DFT results

Calculations on thiophene adsorbed on bare θ-TaN(0001), ending in Ta (molecular adsorbate, areal density 1.12 nm⁻²) with r²SCAN+rVV10 (remark: the surface is metastable, as it has a lower form; at best metastable, as a reacted form is lower in r2SCAN+rVV10) yield a d_min(S_ads-Ta_surf) of 2.48 Å, a d_min(C_ads-Ta_surf) of 2.14 Å, a largest adsorption-induced change in C-C bond length of 0.155 Å, a largest change in S-C bond length on adsorption of 0.137 Å and a largest change in C-H bond length on adsorption of 0.013 Å.